Calculations on Sn(NMe2)4 adsorbed on bare Co(0001) (coverage 0.68 per nm², intact) with r2SCAN+rVV10 (remark: at best metastable, as a reacted form is lower in r2SCAN+rVV10) yield an adsorbate net charge from Bader analysis of -0.28 e, a work function change upon adsorption of -1.34 eV and an absolute Hirshfeld spin moment of the adsorbate of 0.20 μ_B.
Calculations on 3-hexyne adsorbed on β-Si3N4(0001) with 6.0 F and 6.0 NH per nm² (molecular adsorption, coverage 0.67 nm⁻²) with r2SCAN+rVV10 yield an adsorbate net charge from Bader analysis of 0.04 e and a vacuum level shift ΔE_vac due to adsorption of -0.09 eV.
With rev-vdW-DF2, we obtain for the CH₃N(CH₂)CH₃/Rh(111) adsorption system a q_ads (Bader) of 0.03 e, an adsorption-induced work function shift Δφ for a surface area of 1.01 nm² per adsorbate of -1.11 eV and a maximum harmonic vibrational wavenumber of the adsorbate of 3022 cm-1.
With r2SCAN+rVV10, we obtain for acetic acid adsorbed on bare monoclinic ZrO2(-111) (molecular adsorption, coverage 0.75 nm⁻²) (remark: at best metastable, as a reacted form is lower in r2SCAN+rVV10) an adsorbate net charge from Bader analysis of -0.14 e and a vacuum level shift ΔE_vac due to adsorption of -0.25 eV.
With rev-vdW-DF2, we obtain for SiHF2 adsorbed on Si-terminated tetragonal MoSi2(112) (remark: some starts fell apart, so it may be short-lived) a q_ads (Bader) of -0.12 e, an adsorption-induced work function shift Δφ for a surface area of 1.24 nm² per adsorbate of 0.35 eV and a maximum harmonic vibrational wavenumber of the adsorbate of 2149 cm-1.
With rev-vdW-DF2, we obtain for the CH₃CH(CH₃)O/Ru(0001) adsorption system a q_ads (Bader) of -0.46 e, an adsorption-induced work function shift Δφ for a surface area of 1.02 nm² per adsorbate of -0.80 eV and a maximum harmonic vibrational wavenumber of the adsorbate of 3016 cm-1.
With rev-vdW-DF2, we obtain for Sc(CH3CH(CH2)CH3)Cp2 adsorbed on Al/Sc-terminated Al3Sc(111) (remark: a pose with a barely broken bond is lower; some starts fell apart, so it may be short-lived) a q_ads (Bader) of -0.45 e, an adsorption-induced work function shift Δφ for a surface area of 2.03 nm² per adsorbate of -0.72 eV and a maximum harmonic vibrational wavenumber of the adsorbate of 3151 cm-1.
Calculations on COS on a Si(100)-(2×1) slab whose dimer atoms each carry one Cl (molecular adsorption, coverage 0.85 nm⁻²) with r2SCAN+rVV10 yield an adsorbate net charge from Bader analysis of 0.00 e and a vacuum level shift ΔE_vac due to adsorption of 0.03 eV.
With r2SCAN+rVV10, we obtain for SiH₄ on GaN(0001) where each top Ga atom carries either OH (three in four) or H₂O (one in four) (molecular adsorption, coverage 0.95 nm⁻²) (remark: the slab has an unscreened polarization field; the surface is metastable, as it has a lower form; at best metastable, as a reacted form is lower in r2SCAN+rVV10) an adsorbate net charge from Bader analysis of 0.01 e and a vacuum level shift ΔE_vac due to adsorption of 0.07 eV.
Calculations on CoCp adsorbed on Si-terminated CoSi2(111) with rev-vdW-DF2 yield a q_ads (Bader) of 0.17 e, an adsorption-induced work function shift Δφ for a surface area of 1.12 nm² per adsorbate of -1.02 eV and a maximum harmonic vibrational wavenumber of the adsorbate of 3151 cm-1.
With r2SCAN+rVV10, we obtain for RuO₄ adsorbed on 4H-SiC(0001) with monolayer H termination of the top Si atoms (molecular adsorption, coverage 1.02 nm⁻²) (remark: at best metastable, as a reacted form is lower in r2SCAN+rVV10) an adsorbate net charge from Bader analysis of -0.05 e and a vacuum level shift ΔE_vac due to adsorption of 0.06 eV.
Calculations on atomic Cl adsorbed on AlN(10-10), with one F on each top Al and one H on each top N (surface coverage 1.08 /nm²) with r2SCAN+rVV10 yield an adsorbate net charge from Bader analysis of 0.01 e, a vacuum level shift ΔE_vac due to adsorption of -0.11 eV and an absolute Hirshfeld spin moment of the adsorbate of 0.96 μ_B.